Relaxed structures from a DFT study of the In vacancy at the In core of the 90° Shockley partial in InP (F-43m)

They can include metastable forms and reference structures, such as a clean host or a free molecule. Learned potentials proposed many of the starting structures, and made any amorphous part.

The defect in the dipole's cell (In287P288, charge +3), relaxed in r2SCAN:
575
Lattice="20.4103 -20.5032 0.021 22.9027 20.5032 -0.0398 0 0 16.707" pbc="T T T"
In 25.933 -13.216 0.021
P 11.419 -10.695 0.015
P 18.678 -10.678 0.007
P 25.893 -10.667 0.008
In 13.836 -9.805 0.01
In 21.092 -9.825 0.006
In 28.285 -9.801 0.012
P 21.13 -7.264 0.008
P 13.869 -7.222 0.011
P 28.304 -7.25 0.009
In 16.311 -6.394 0.01
In 23.54 -6.399 0.006
In 30.703 -6.407 0.027
P 37.714 -3.912 -0.005
P 16.415 -3.827 0.025
P 23.671 -3.838 0.002
P 30.781 -3.844 0.009
In 18.87 -2.994 0.013
In 26.079 -2.956 -0.005
P 19.165 -0.441 0.041
In 21.622 0.435 0.003
P 36.902 2.933 -0.014
P 22.001 2.977 -0.001
P 14.802 3.059 0.009
In 17.242 3.841 0.001
In 24.436 3.858 -0.01
P 31.876 6.343 0.032
P 17.381 6.394 0.008
P 24.574 6.415 -0.005
P 10.285 6.524 -0.015
In 34.306 7.223 -0.015
In 12.677 7.329 -0.004
In 19.785 7.256 -0.003
In 27.002 7.261 -0.003
P 19.828 9.813 0.003
P 27.059 9.83 -0.012
P 12.663 9.854 -0.006
In 15.061 10.667 0.039
In 22.227 10.683 -0.013
In 29.483 10.686 -0.001
P 22.198 13.247 -0.022
P 29.49 13.267 -0.028
In 17.41 14.045 -0.005
In 24.604 14.098 -0.032
In 8.765 0.572 0.076
In 14.206 0.573 0.081
In 31.856 3.764 0.106
In 10.398 4.008 0.138
P 15.02 13.209 0.091
In 33.19 -3.073 0.288
P 33.944 -0.604 0.896
P 36.021 -0.621 1.732
P 30.024 -0.491 2.003
P 7.465 -0.414 2.043
In 25.309 0.443 1.995
In 40.919 0.449 2.013
P 20.875 16.651 2.046
In 23.265 17.512 2.031
P 22.944 20.067 2
P 17.673 -17.508 2.075
In 20.084 -16.651 2.077
P 19.938 -14.099 2.085
P 27.139 -14.093 2.092
In 15.034 -13.28 2.093
In 22.34 -13.242 2.086
P 15.036 -10.697 2.095
P 22.296 -10.687 2.088
P 29.46 -10.652 2.1
In 31.866 -9.859 2.099
In 10.209 -9.808 2.103
In 17.461 -9.829 2.096
In 24.693 -9.822 2.092
P 17.504 -7.256 2.104
P 24.72 -7.268 2.09
P 31.849 -7.328 2.098
P 10.227 -7.218 2.091
In 19.933 -6.409 2.096
In 27.116 -6.409 2.09
In 12.644 -6.306 2.083
P 27.214 -3.854 2.078
P 5.274 -3.828 2.078
P 20.06 -3.846 2.102
P 12.664 -3.712 2.072
In 36.525 -3.132 2.098
In 7.707 -2.987 2.076
In 15.155 -2.973 2.093
In 22.49 -2.977 2.084
In 29.612 -3.031 2.093
P 15.398 -0.406 2.115
P 22.844 -0.429 2.063
In 4.941 0.445 2.052
In 17.928 0.436 2.102
P 11.427 2.793 2.067
P 4.495 2.974 2.064
P 18.383 2.964 2.089
P 25.66 2.986 2.062
In 35.552 3.704 2.072
In 20.81 3.838 2.079
In 28.129 3.812 2.069
In 6.87 3.86 2.076
In 13.626 3.974 2.088
P 35.512 6.301 2.061
P 20.959 6.395 2.086
P 28.22 6.379 2.076
P 13.826 6.497 2.091
In 30.661 7.213 2.123
In 9.098 7.318 2.082
In 16.233 7.276 2.098
In 23.37 7.268 2.08
P 16.249 9.819 2.118
P 23.427 9.83 2.077
P 30.696 9.798 2.087
In 18.642 10.672 2.092
In 25.841 10.684 2.072
P 18.602 13.225 2.09
P 25.828 13.252 2.058
In 20.991 14.092 2.069
In 28.246 14.103 2.058
In 34.233 -6.515 2.226
P 33.031 2.878 2.245
P 34.172 -3.98 2.413
In 32.338 0.414 2.64
P 39.617 -0.431 4.028
P 11.457 -0.235 4.043
In 28.79 0.425 4.035
In 37.119 0.427 3.978
In 10.426 3.963 4.044
P 3.682 -0.45 4.09
P 26.391 -0.435 4.128
In 1.239 0.436 4.111
In 8.652 0.538 4.091
P 14.817 3.048 4.149
P 36.875 2.968 4.138
In 24.443 3.841 4.148
In 39.318 3.833 4.115
P 29.485 13.26 4.148
In 24.596 14.089 4.144
P 24.483 16.651 4.123
In 19.665 17.531 4.121
P 21.29 -17.523 4.163
In 23.683 -16.659 4.161
P 16.291 -14.11 4.172
P 23.538 -14.11 4.172
In 18.71 -13.251 4.169
In 25.925 -13.245 4.169
P 11.419 -10.708 4.184
P 18.682 -10.689 4.175
P 25.868 -10.698 4.179
In 13.83 -9.796 4.177
In 21.094 -9.833 4.175
In 28.253 -9.84 4.183
P 21.134 -7.273 4.176
P 28.248 -7.306 4.182
P 13.855 -7.206 4.17
In 30.661 -6.57 4.192
In 9.004 -6.351 4.182
In 16.296 -6.368 4.185
In 23.54 -6.406 4.175
P 30.636 -4.052 4.167
P 37.726 -3.889 4.197
P 8.993 -3.758 4.175
P 16.379 -3.792 4.196
P 23.664 -3.849 4.169
In 3.986 -3.006 4.155
In 18.847 -2.977 4.179
In 26.071 -2.984 4.163
In 11.435 -2.821 4.185
P 19.136 -0.424 4.184
In 21.625 0.432 4.151
In 14.193 0.563 4.153
P 29.33 2.941 4.179
P 8.065 3.029 4.167
P 22.006 2.974 4.155
In 17.248 3.849 4.179
P 31.869 6.334 4.235
P 17.38 6.402 4.19
P 24.577 6.403 4.159
P 10.287 6.492 4.17
In 34.306 7.207 4.156
In 12.665 7.344 4.176
In 19.784 7.255 4.177
In 27.004 7.253 4.16
P 19.826 9.81 4.177
P 27.057 9.823 4.157
P 12.651 9.871 4.183
In 15.065 10.644 4.213
In 22.225 10.678 4.167
In 29.481 10.679 4.168
P 22.192 13.239 4.156
In 17.411 14.06 4.183
In 31.837 3.756 4.327
P 15.04 13.179 4.265
In 32.922 -3.107 4.491
P 32.234 -0.622 5.127
P 30.15 -0.622 5.946
P 36.148 -0.493 6.126
P 7.304 -0.424 6.104
In 40.867 0.435 6.12
P 22.916 20.071 6.137
P 17.639 -17.519 6.246
In 20.056 -16.662 6.244
P 5.226 -3.854 6.25
In 29.574 -3.115 6.241
In 7.636 -2.986 6.231
P 22.829 -0.43 6.235
In 4.841 0.437 6.165
In 25.265 0.455 6.233
P 4.46 2.974 6.227
P 25.635 2.994 6.246
In 20.842 3.839 6.247
In 28.089 3.837 6.237
In 6.827 3.873 6.224
P 35.564 6.389 6.245
In 9.075 7.323 6.236
In 23.383 7.261 6.25
In 25.84 10.67 6.247
P 25.811 13.236 6.235
In 20.99 14.101 6.24
In 28.226 14.079 6.231
P 20.863 16.661 6.214
In 23.254 17.518 6.205
P 19.923 -14.107 6.259
P 27.119 -14.084 6.261
In 15.08 -13.238 6.264
In 22.326 -13.249 6.256
P 15.056 -10.669 6.259
P 22.286 -10.693 6.266
P 29.457 -10.645 6.272
In 10.212 -9.825 6.275
In 17.48 -9.82 6.261
In 24.682 -9.828 6.263
In 31.86 -9.838 6.295
P 17.519 -7.254 6.255
P 24.706 -7.275 6.268
P 31.85 -7.305 6.303
P 10.225 -7.237 6.267
In 19.944 -6.405 6.261
In 27.104 -6.433 6.273
In 12.647 -6.329 6.263
P 27.177 -3.882 6.266
P 20.069 -3.844 6.252
P 12.679 -3.727 6.265
In 22.496 -2.978 6.254
In 36.523 -3.04 6.27
In 15.166 -2.903 6.289
P 15.364 -0.329 6.308
In 17.91 0.451 6.267
P 18.421 2.974 6.255
P 11.444 3.118 6.271
In 35.653 3.83 6.271
In 13.841 3.959 6.296
P 20.974 6.398 6.259
P 28.207 6.396 6.256
P 13.835 6.489 6.264
In 30.646 7.232 6.301
In 16.241 7.289 6.285
P 16.25 9.829 6.304
P 23.427 9.823 6.253
P 30.69 9.805 6.262
In 18.647 10.669 6.266
P 18.608 13.218 6.263
In 34.246 -6.505 6.368
In 11.369 0.606 6.378
P 33.223 2.937 6.424
P 34.201 -3.964 6.482
In 33.855 0.463 6.81
In 29.076 0.436 8.188
In 37.396 0.401 8.161
P 21.266 -17.526 8.332
In 23.653 -16.654 8.324
P 23.534 -14.101 8.345
In 25.913 -13.207 8.332
P 13.878 -7.236 8.331
In 16.317 -6.396 8.341
P 8.865 -3.875 8.335
P 37.717 -3.91 8.349
P 16.435 -3.828 8.32
P 23.669 -3.833 8.347
In 3.979 -3.006 8.336
In 11.294 -3.029 8.322
In 18.887 -2.982 8.342
In 26.077 -2.953 8.344
P 3.648 -0.447 8.263
P 19.199 -0.432 8.306
P 26.569 -0.421 8.252
P 39.802 -0.443 8.266
In 1.188 0.428 8.28
In 21.644 0.439 8.313
In 8.165 0.476 8.31
P 36.904 2.931 8.339
P 7.965 3.017 8.332
P 22.015 2.981 8.341
P 29.362 2.973 8.306
In 39.323 3.843 8.315
In 24.445 3.855 8.337
In 10.292 4.011 8.333
P 24.573 6.409 8.345
P 10.258 6.526 8.333
In 26.999 7.245 8.348
In 34.305 7.217 8.339
In 12.666 7.321 8.349
P 27.042 9.808 8.341
In 22.24 10.697 8.341
P 29.436 13.212 8.328
P 22.193 13.255 8.332
In 17.41 14.047 8.348
In 24.597 14.096 8.322
P 24.475 16.658 8.301
In 19.668 17.502 8.313
P 16.297 -14.102 8.356
In 18.716 -13.244 8.353
P 11.419 -10.702 8.369
P 18.681 -10.681 8.354
P 25.886 -10.659 8.351
In 13.839 -9.818 8.351
In 21.094 -9.825 8.354
In 28.278 -9.792 8.356
P 21.131 -7.262 8.354
P 28.303 -7.243 8.362
In 8.949 -6.441 8.351
In 23.54 -6.396 8.355
In 30.704 -6.405 8.38
P 30.783 -3.842 8.364
P 10.494 -0.548 8.39
P 15.007 3.121 8.369
In 17.382 3.927 8.363
P 31.874 6.34 8.386
P 17.436 6.463 8.368
In 19.832 7.296 8.353
P 12.655 9.848 8.352
P 19.843 9.844 8.358
In 29.464 10.644 8.352
In 15.056 10.667 8.392
P 15.019 13.21 8.445
In 31.853 3.761 8.459
In 33.193 -3.073 8.642
In 14.475 0.627 8.554
P 33.948 -0.603 9.251
In 12.026 0.714 9.929
P 36.027 -0.62 10.087
P 12.749 -3.753 10.347
In 25.311 0.446 10.342
P 17.671 -17.51 10.433
In 20.08 -16.652 10.435
P 19.936 -14.099 10.44
P 27.093 -14.046 10.43
In 15.038 -13.284 10.445
In 22.338 -13.241 10.439
P 15.04 -10.702 10.442
P 22.294 -10.685 10.442
P 29.45 -10.638 10.448
In 17.465 -9.831 10.442
In 24.69 -9.819 10.442
P 17.508 -7.258 10.441
P 24.716 -7.263 10.442
P 10.236 -7.224 10.438
In 19.935 -6.405 10.442
In 27.112 -6.405 10.444
In 12.672 -6.349 10.409
P 5.22 -3.86 10.439
P 20.066 -3.839 10.439
P 27.208 -3.848 10.432
In 15.268 -2.968 10.419
In 22.495 -2.969 10.432
In 29.608 -3.028 10.445
P 7.139 -0.489 10.417
P 30.016 -0.487 10.355
P 22.849 -0.42 10.4
In 4.696 0.43 10.404
In 40.932 0.447 10.376
P 4.407 2.976 10.409
P 25.662 2.989 10.417
P 11.456 3.143 10.389
In 35.554 3.702 10.426
In 28.13 3.812 10.424
In 6.744 3.927 10.362
In 20.874 3.855 10.445
In 13.828 4.022 10.413
P 35.514 6.299 10.416
P 20.988 6.41 10.443
P 28.222 6.379 10.432
P 13.852 6.537 10.449
In 9.06 7.337 10.413
In 23.391 7.274 10.438
P 23.429 9.833 10.433
P 30.698 9.793 10.442
In 18.652 10.688 10.449
In 25.84 10.676 10.429
P 18.605 13.237 10.447
P 25.808 13.24 10.416
In 20.994 14.1 10.426
In 28.221 14.077 10.417
P 20.873 16.658 10.405
In 23.261 17.519 10.394
P 22.966 20.077 10.372
In 31.86 -9.854 10.452
In 10.213 -9.815 10.46
P 31.848 -7.325 10.452
In 36.527 -3.131 10.453
In 7.648 -3.045 10.45
P 15.788 -0.453 10.468
In 18.184 0.434 10.467
P 18.473 2.982 10.452
In 30.663 7.21 10.479
In 16.263 7.31 10.456
P 16.257 9.846 10.475
In 34.233 -6.514 10.581
P 33.029 2.879 10.599
P 34.173 -3.979 10.768
In 32.333 0.414 10.99
P 12.074 -0.403 12.267
In 37.125 0.429 12.335
P 39.625 -0.428 12.391
In 28.783 0.426 12.391
P 21.278 -17.523 12.532
In 23.665 -16.653 12.54
P 16.293 -14.107 12.53
P 23.528 -14.106 12.536
In 18.713 -13.247 12.528
In 25.908 -13.231 12.539
P 11.422 -10.709 12.543
P 18.68 -10.684 12.531
P 25.862 -10.687 12.536
In 13.837 -9.807 12.527
In 21.094 -9.829 12.531
In 28.25 -9.838 12.541
P 21.128 -7.267 12.532
P 28.245 -7.304 12.536
P 13.868 -7.221 12.516
In 30.658 -6.567 12.545
In 16.313 -6.392 12.536
In 23.537 -6.403 12.531
In 9.028 -6.326 12.526
P 30.633 -4.049 12.519
P 16.425 -3.822 12.543
P 23.657 -3.843 12.526
P 9.06 -3.71 12.508
In 3.982 -3.003 12.529
In 18.886 -2.98 12.535
In 26.065 -2.98 12.52
In 11.588 -2.948 12.48
P 26.38 -0.43 12.487
In 1.227 0.436 12.52
In 14.6 0.427 12.521
In 21.711 0.436 12.536
In 7.931 0.66 12.471
P 29.328 2.942 12.536
P 14.88 2.99 12.491
P 22.035 2.983 12.535
P 36.879 2.97 12.494
P 7.937 3.143 12.476
In 17.287 3.848 12.524
In 39.323 3.836 12.475
In 24.464 3.851 12.515
In 10.325 4.004 12.465
P 17.397 6.402 12.54
P 24.59 6.412 12.522
P 10.256 6.524 12.498
In 34.307 7.206 12.511
In 12.656 7.344 12.53
In 19.798 7.26 12.528
In 27.015 7.263 12.518
P 19.832 9.815 12.532
P 27.068 9.834 12.514
P 12.644 9.871 12.535
In 22.23 10.682 12.523
In 29.493 10.693 12.521
P 22.194 13.242 12.514
P 29.505 13.28 12.498
In 17.41 14.061 12.541
In 24.597 14.092 12.506
P 24.481 16.654 12.486
In 19.665 17.533 12.481
P 37.726 -3.887 12.554
P 3.676 -0.441 12.561
P 19.26 -0.436 12.596
P 31.87 6.335 12.593
In 15.061 10.645 12.571
P 15.038 13.18 12.622
In 31.836 3.756 12.683
In 32.92 -3.107 12.844
P 32.229 -0.621 13.479
P 30.146 -0.622 14.3
In 11.448 0.698 14.382
P 36.142 -0.493 14.477
In 40.866 0.439 14.491
P 22.914 20.071 14.536
P 17.644 -17.514 14.609
In 20.062 -16.657 14.617
P 19.925 -14.102 14.622
P 27.119 -14.056 14.631
In 15.08 -13.233 14.622
In 22.329 -13.246 14.628
P 15.053 -10.662 14.622
P 22.285 -10.69 14.624
P 29.459 -10.646 14.628
In 10.214 -9.811 14.629
In 17.479 -9.819 14.622
In 24.684 -9.83 14.629
P 17.515 -7.253 14.626
P 24.704 -7.276 14.624
P 10.238 -7.218 14.616
In 12.672 -6.353 14.621
In 19.942 -6.406 14.624
In 27.102 -6.435 14.629
P 27.174 -3.883 14.62
P 5.284 -3.821 14.6
P 12.743 -3.765 14.621
P 20.068 -3.845 14.629
In 29.571 -3.116 14.595
In 7.714 -2.969 14.59
In 15.222 -2.959 14.639
In 22.497 -2.979 14.622
In 36.521 -3.039 14.625
P 22.847 -0.431 14.642
In 4.897 0.443 14.642
In 25.278 0.456 14.611
P 4.477 2.977 14.599
P 18.407 2.97 14.627
P 25.643 2.997 14.615
P 11.377 3.182 14.599
In 20.833 3.841 14.616
In 28.095 3.843 14.599
In 35.652 3.831 14.625
In 6.825 3.914 14.647
In 13.802 3.947 14.569
P 20.973 6.398 14.618
P 28.212 6.403 14.615
P 35.565 6.39 14.6
P 13.829 6.478 14.604
In 9.085 7.322 14.609
In 16.236 7.278 14.627
In 23.384 7.267 14.608
P 23.435 9.83 14.608
P 30.695 9.818 14.618
In 18.645 10.663 14.62
In 25.85 10.684 14.602
P 18.608 13.212 14.619
P 25.835 13.253 14.589
In 20.989 14.099 14.598
In 28.254 14.106 14.586
P 20.865 16.659 14.572
In 23.255 17.518 14.57
In 31.86 -9.833 14.65
P 31.849 -7.301 14.655
In 34.245 -6.503 14.724
P 7.464 -0.384 14.697
P 15.499 -0.398 14.743
In 18.005 0.435 14.662
In 30.649 7.242 14.658
P 16.248 9.819 14.657
P 34.198 -3.962 14.836
P 33.223 2.939 14.778
In 33.85 0.464 15.161
In 29.084 0.436 16.546
In 37.385 0.402 16.513
P 26.581 -0.426 16.62
P 39.785 -0.448 16.62
P 21.298 -17.519 16.696
In 23.694 -16.657 16.712
P 16.295 -14.098 16.712
P 23.55 -14.103 16.709
In 18.713 -13.24 16.712
In 9.011 -6.352 16.704
P 8.998 -3.759 16.685
In 4.014 -3.002 16.692
In 11.44 -2.844 16.655
P 3.704 -0.442 16.698
P 11.419 -0.244 16.685
In 1.225 0.436 16.661
P 8.061 3.034 16.688
P 29.367 2.973 16.663
In 39.319 3.847 16.671
P 24.502 16.663 16.652
In 19.664 17.5 16.667
